With HSE06 hybrid DFT, we obtain for tetragonal TiPd₂Sb in P4/mmm a formation energy of -0.66 eV per atom.

Calculations on Ag3Sn4 in R-3m with r2SCAN meta-GGA yield a formation energy of 0.11 eV per atom.